Simulation summary

Task: estimate the RPBE on rescaled rev-vdW-DF2 geometries result for O in place of one Rh atom 4.3 Å below the Rh(111) surface (O relaxes off the site) (remark: the same calculation in rev-vdW-DF2 missed its lab check on pure metals).
Answer: substitution energy ΔE_sub (O reservoir: H2O gas minus H2, Rh reservoir: solid Rh) 3.93 eV

Task: estimate the rev-vdW-DF2 result for a single zinc atom substituted into the molybdenum lattice 2.5 Å beneath the (111) face (remark: this method missed its lab check on pure metals).
Answer: energy to replace one molybdenum atom with zinc using the elemental solids as reservoirs 0.95 eV and segregation energy relative to the equivalent site 5.2 Å below the surface (negative if this site is favored) 0.02 eV

Q: What does rev-vdW-DF2 give for Cl in place of one Si atom 4.4 Å below the Si-terminated C54-TiSi2(111) surface (axes a < b < c) (remark: this method missed its lab check on pure metals; the clean surface is partly reconstructed)?
A: The substitutional formation energy E_f (μ_Cl from gaseous HCl minus 1/2 H2, μ_Si from bulk solid Si) is 1.92 eV.

Q: What does BEEF-vdW on rescaled rev-vdW-DF2 geometries give for Al in place of one Ni atom 0.1 Å below the Ni/Si-terminated NiSi(010) surface (axes b < a < c) (remark: the same calculation in rev-vdW-DF2 missed its lab check on pure metals)?
A: The substitution energy of Al for Ni relative to solid Al and ferromagnetic bulk Ni is 0.49 eV and the segregation energy relative to the equivalent site 5.0 Å below the surface (negative if this site is favored) is -1.38 eV.

Q: What does r2SCAN+rVV10 on rescaled rev-vdW-DF2 geometries give for Al/Ni-terminated NiAl(110) with one Ni atom 2.1 Å below the surface replaced by Sc (remark: the same calculation in rev-vdW-DF2 missed its lab check on pure metals)?
A: The substitution energy of Sc for Ni relative to solid Sc and ferromagnetic bulk Ni is 1.63 eV and the segregation energy relative to the equivalent site 4.2 Å below the surface (negative if this site is favored) is -0.52 eV.

Q: What does BEEF-vdW on rescaled rev-vdW-DF2 geometries give for O occupying a single Si vacancy 1.4 Å below the MnP-type RhSi(011) surface with Si termination (axis convention b < a < c, O relaxes away from the substitutional site) (remark: the same calculation in rev-vdW-DF2 missed its lab check on pure metals)?
A: The substitution energy ΔE_sub (O reservoir: H2O gas minus H2, Si reservoir: solid Si) is 2.62 eV and the segregation energy relative to the equivalent site 4.2 Å below the surface (negative if this site is favored) is -1.10 eV.

Q: What does rev-vdW-DF2 give for substitutional Sn on one Si site 4.1 Å below the Si-terminated NbSi2(10-12) surface (remark: this method missed its lab check on pure metals)?
A: The substitutional defect formation energy with chemical potentials from solid α-Sn and solid Si is 1.45 eV.

Q: What does RPBE on rescaled rev-vdW-DF2 geometries give for substitutional P on one Si site 3.2 Å below the Si-terminated Mo3Si(110) surface (remark: the same calculation in rev-vdW-DF2 missed its lab check on pure metals)?
A: The ΔE for host + PH3(g) → host with P in place of one Si + 3/2 H2(g) + Si(s) is 0.74 eV.

Q: What does r2SCAN+rVV10 on rescaled rev-vdW-DF2 geometries give for a single Al-for-Ni substitution 0.7 Å under the terminating Si plane of NiSi2(111) (remark: the same calculation in rev-vdW-DF2 missed its lab check on pure metals)?
A: The substitution energy of Al for Ni relative to solid Al and ferromagnetic bulk Ni is 2.14 eV.

Q: What does RPBE on rescaled rev-vdW-DF2 geometries give for a single silver atom substituted into the iridium lattice 2.2 Å beneath the (111) face (remark: the same calculation in rev-vdW-DF2 missed its lab check on pure metals)?
A: The energy to replace one iridium atom with silver using the elemental solids as reservoirs is 1.52 eV and the segregation energy relative to the equivalent site 4.4 Å below the surface (negative if this site is favored) is -0.10 eV.

Task: estimate the rev-vdW-DF2 result for substitutional Cl on one Si site 4.2 Å below the Si-terminated TaSi2(10-12) surface (remark: this method missed its lab check on pure metals).
Answer: substitutional formation energy E_f (μ_Cl from gaseous HCl minus 1/2 H2, μ_Si from bulk solid Si) 3.12 eV

Q: What does rev-vdW-DF2 give for Al/Ru-terminated RuAl(110) with one Ru atom 4.2 Å below the surface replaced by I (remark: this method missed its lab check on pure metals)?
A: The substitutional formation energy E_f (μ_I from gaseous HI minus 1/2 H2, μ_Ru from bulk solid Ru) is 3.67 eV.

Task: estimate the rev-vdW-DF2 result for the Hf_Ni substitutional defect 4.4 Å beneath the Ni-terminated (100) surface of δ-Ni2Si (shortest axis b, longest axis c) (remark: this method missed its lab check on pure metals; the clean slab may be magnetic).
Answer: substitution energy of Hf for Ni relative to solid Hf and ferromagnetic bulk Ni 0.50 eV

Task: estimate the BEEF-vdW on rescaled rev-vdW-DF2 geometries result for O substituting for one Mo atom at a depth of 2.4 Å in Si-terminated hexagonal MoSi2(10-11) (O moves off-site on relaxation) (remark: the same calculation in rev-vdW-DF2 missed its lab check on pure metals; metastable, as the impurity lies over 1 eV lower away from the site).
Answer: substitution energy ΔE_sub (O reservoir: H2O gas minus H2, Mo reservoir: solid Mo) 2.81 eV and segregation energy relative to the equivalent site 4.6 Å below the surface (negative if this site is favored) -0.64 eV

Q: What does RPBE on rescaled rev-vdW-DF2 geometries give for a single palladium atom substituted into the ruthenium lattice 4.2 Å beneath the (0001) face (remark: the same calculation in rev-vdW-DF2 missed its lab check on pure metals)?
A: The energy to replace one ruthenium atom with palladium using the elemental solids as reservoirs is 0.47 eV.

Q: What does RPBE on rescaled rev-vdW-DF2 geometries give for a single tungsten atom substituted into the palladium lattice 2.3 Å beneath the (111) face (remark: the same calculation in rev-vdW-DF2 missed its lab check on pure metals)?
A: The energy to replace one palladium atom with tungsten using the elemental solids as reservoirs is -1.49 eV and the segregation energy relative to the equivalent site 4.5 Å below the surface (negative if this site is favored) is -0.20 eV.